Simulation summary

Task: estimate the r2SCAN+rVV10 result for cubic barium chloride.
Answer: square root of the per-axis mean-square displacement (MSD) of Ba at 298 K 0.119 Å and square root of the per-axis mean-square displacement (MSD) of Cl at 298 K 0.130 Å

Q: What does r2SCAN+U give for PtCr2O6 (Pnnm)?
A: The square root of the per-axis mean-square displacement (MSD) of Pt at 298 K is 0.050 Å, the square root of the per-axis mean-square displacement (MSD) of Cr at 298 K is 0.057 Å and the square root of the per-axis mean-square displacement (MSD) of O at 298 K is 0.068 Å.